Simulation summary

A substitutional B impurity at the Ga site in α-gallium(III) oxide (charge +4, B relaxed off the site) was studied in GGA-PBEsol, where its interatomic distance between B and the 6th nearest of the oxygen atoms neighboring it or its starting position equals 2.50 Å.
Within rev-vdW-DF2//r2SCAN+rVV10, the ligand transfer O* + CF4 → O-CF3* + F*, which hands F to a top Hf atom (originally bonded to 5 O) on amorphous HfO2 at zero adsorbate coverage (1.19 nm² cell) (remark: not checked against measurements; a lower path may exist; one patch of a glass that a learned potential made) is found to have an activation energy from the adsorbed state of 1.51 eV, a TS energy relative to separated reactants of 1.21 eV, a backward reaction barrier of 3.07 eV and an overall energy barrier (largest energy rise from any state to any later state) of 1.51 eV.
a near-interface In vacancy at Al2O3 on In-terminated InP(001) (3.5 Å into the InP from interface 1, the upper cation-terminated (001) face of InP against Al2O3, at a site bonded to 4 P) was studied in r²SCAN (remark: one site in one model; a metastable level in HSE06; the same calculation in HSE06 missed its lab check), where its (-2/-3) charge transition level above the VBM of InP equals 0.85 eV.
Within r²SCAN, migration of the B interstitial in fluorite calcium fluoride (path: the lowest for long-range travel, charge -1) (remark: a rival form or path lies close; not checked against measurements) is found to have a migration volume ΔVm = ∂Em/∂P of -0.4 Å3.